First-principles data

compound & space group & method & frequency of the lowest Γ-point optical mode (negative values denote imaginary frequencies) [cm-1] \\
\hline
Ru4Rh5 & I4/mmm & DFT (PBEsol) & 157.5 \\
orthorhombic ordered PbS0.6Se0.2Te0.2 & Imm2, no. 44 & MACE-MPA-0 (machine-learned potential) & -57.89 \\
tetragonal Ti2Pd2InBi intermetallic & I-42d, no. 122 & SevenNet-0+D3(BJ) (machine-learned potential) & 48.65 \\
Sc3AgAl3Ge2 & P-62m & DFT (PBEsol) & 104.2 \\
CuSnSb & P3m1 & DFT (PBEsol) & 95.65 \\
rhombohedral ZnSnSbBi & R3m, no. 160 & MACE-MPA-0 (machine-learned potential) & 18.30 \\
TaAu2Cu & P4/mmm & DFT (PBEsol) & 86.07 \\
NiSbAs & Pmn21 & DFT (PBEsol) & 95.13 \\